Calculated properties

Q: What does CCSD(T)//ωB97X-D3(BJ) give for the gas-phase dissociative ionization e⁻ + Mo(NtBu)Cl → MoCl⁺ + NtBu + 2 e⁻ (remark: not checked against measurements; a large triples correction)?
A: The Eth (thermochemical, 0 K) is 13.13 eV.

Q: What does B2GP-PLYP-D3(BJ)//ωB97X-D3(BJ) give for the gas-phase ion-pair formation e⁻ + Ti(C5Me5)H3 → Ti(C5Me5)H2⁺ + H⁻ + e⁻ (remark: not checked against measurements)?
A: The Eth (thermochemical, 0 K) is 8.29 eV.